{"compound": "TiNb₃Ga₄", "space_group": "Pmm2", "system": "+2% biaxial strain in the (001) plane", "method": "r2SCAN", "lattice constant a [Å]": 3.599, "lattice constant b [Å]": 3.821, "lattice constant c [Å]": 9.794, "density [g/cm³]": 7.465, "mean distance to the nearest neighbour [Å]": 2.558, "shortest distance from Nb to its first shell of neighbours [Å]": 2.630}